Simulation summary

According to DFT-r2SCAN, TiZrSi2O8 (space group C222) has an average volume per atom of 11 Å³/atom.

At the DFT-PBEsol level, ScKTeSe (space group P1) shows an orientationally averaged effective hole mass (harmonic average) of 0.329 m0, a VRH shear modulus G of 22.61 GPa, a Young's modulus (Voigt–Reuss–Hill average) of 56.28 GPa, a frequency of the highest optical mode at Γ in the computed cell of 256.7 cm-1, an energy relative to the composition-weighted average of KScSe2 and KScTe2 in their R-3m forms of 16.36 meV per atom and a Poisson's ratio ν_H in the Hill approximation of 0.244.

At the optB88-vdW level, Ca4TeSI2 (space group P2/m) shows a density of states within about 0.2 eV of the Fermi energy of 0.538 states/eV per atom.

At the DFT-PBEsol level, InKRb2I4 (space group P2/m) shows a bulk modulus K of 13 GPa.